r²SCAN+rVV10 gives Mg3SnO10P2 (#14) a cell volume per atom of 11 A^3/atom.
HSE06 predicts that RhBiO3 (#63) (elements: metals) has a minimum anti-site pair energy of 2.95 eV.
r2SCAN predicts that GaZnSrO (#129) has a heat of formation of -1.4 eV atom⁻¹.
r2SCAN gives Hf5O2N5 (#12) a crystal density of 11.86 g/cc, a formation energy ΔEcp relative to the most competing phases of 60 meV/atom, a cohesive energy per atom of 7.44 eV atom⁻¹ and a DOS at the Fermi level of 0.08 per eV per atom.
r2SCAN predicts that CuAg2AsS4 (#82) has a heat of formation of -0.2 eV atom⁻¹.
r2SCAN gives Ti2Al3Y3O12 (#230) a cell volume per atom of 11 A^3/atom.
PBEsol predicts that IrTa3W2CN3 (Pmm2) has a total magnetic moment per atom of 0.0 μB/atom.
r²SCAN+rVV10 gives Ba4K2O5 (#166) a crystal density of 5.20 g/cc and a cohesive energy per atom of 4.61 eV atom⁻¹.